With evGW0@r²SCAN, we obtain for a sheet of Ge4SSe2Te in Pm (1 layer) a calculated Eg^dir of 2.510 eV. With r²SCAN, we obtain for neutral hydrogen in an interstitial position in HfGeO4 in #141 (36-atom host supercell) a total spin moment per cell of 1 μB and a largest atomic spin magnetic moment of 0.162 μB. With r²SCAN+rVV10, we obtain for the (101) surface of Sc5Si3 in #140 (4.8 Å thick film) a surface energy σ of 1.53 J/m². Calculations on the (100) surface of LaAu2ZnAl in #119 (6.3 Å thick film) with r²SCAN yield an electronic DOS in a window of about ±0.2 eV centered on the Fermi energy of 0.660 states/eV per atom. With r²SCAN, we obtain for a neutral manganese monovacancy in V3Mn2Co in #123 (24-atom host supercell) (remark: doubtful) an electronic DOS in a window of about ±0.4 eV centered on the Fermi energy of 0.945 states/eV per atom, a spin polarization around the Fermi energy of -7.19 %, a total spin moment per cell of 1.892 μB and a largest atomic spin magnetic moment of 2.524 μB. With r²SCAN, we obtain for Ta5Nb3Co8 in #8 an E_form of -0.12 eV/atom. Calculations on W substituting for Hf in HfTi4C5 in R-3m (1 in 4) with HSE06 yield a substitution energy of 1.20 eV. Calculations on NbWMo2 in #71 with optB86b-vdW yield a calculated band gap of 0.00 eV. Calculations on neutral arsenic on the sulfur site in LaAsS in #62 (48-atom host supercell) with r²SCANh (remark: doubtful) yield a calculated maximum bandgap in the neighbourhood of the Fermi energy of 0.261 eV and a calculated gap between the highest occupied and lowest unoccupied levels of 0.261 eV. Calculations on Sc2TiRu3Si3 in #8 with HISS+SOC yield an electronic DOS in a window of about ±0.4 eV centered on the Fermi energy of 0.221 states/eV per atom. Calculations on oxygen-site arsenic (site 4 of 4) in SrGa4O7 in #15 (1 out of 14) with r²SCAN+D4 yield a total spin moment per cell of 1 μB and a largest atomic spin magnetic moment of 0.357 μB. Calculations on fcc Ir with r²SCAN yield a calculated band gap of 0.00 eV. Experimentally, Ir (Fm-3m) has a band gap of 0 eV (fcc, a metal, no gap). Calculations on a two-dimensional crystal of Li2PtBr6 in #162 (1L nanosheet) with r²SCAN+D3(BJ) yield a calculated Eg^dir of 2.323 eV. With PET-OMat-S (machine-learned potential), we obtain for Sc2MnCo2Al in #12 a compression modulus of 104 GPa. With r²SCAN, we obtain for Sn3BiTe4 in #166 a lattice parameter a of 4.621 Å, a c lattice constant of 42.19 Å, a density ρ of 6.867 g/cm³, a mean nearest-neighbour distance of 3.186 Å and a smallest interatomic separation of 3.173 Å. Calculations on Cl substituting for S in a sheet of SrS2O6 (7.14% Cl) with HSE06 yield an IP of 6.92 eV.